## LiGeP (space group R3m)
DFT-PBEsol results
theoretical band gap: 0.2 eV

## HfSnPt2S8 (space group C2/m), C2/m order with 33% unlike pairs
PET-OMAD-S+D3(BJ) (machine-learned potential) results
volume per atom: 20 Å^3/atom

## Al1 As3 Ga3 P1 (space group P3m1, No. 156)
DFT (r2SCAN) results
bulk modulus B: 77 GPa

## Pt2 Se8 V1 Zr1 (space group P2/m, No. 10)
rVV10 results
formation energy per atom: -0.6 eV/atom

## Cu1 Nb13 O33 (space group C2/m, No. 12), (100)-plane biaxial strain: +1.5%
PET-MAD-S 1.6 (machine-learned potential) results
energy relative to the unstrained structure: 5.052 meV atom⁻¹
average in-plane stress (σ_xx + σ_yy)/2 (tensile > 0): 3.764 GPa

## Al2 Li2 S6 Si1 (space group Cc, No. 9)
SevenNet-0 (machine-learned potential) results
remark: without LO-TO splitting
highest Γ-point phonon frequency: 511 1/cm

## Ag2 F5 In1 (space group Cmcm, No. 63), (010)-plane biaxial strain: -1%
DFT-PBEsol results
electron band mass: 0.48 mₑ

## W3S5Se (space group P3m1)
DD-r2SCANH results
theoretical direct gap E_g,dir: 1.823 eV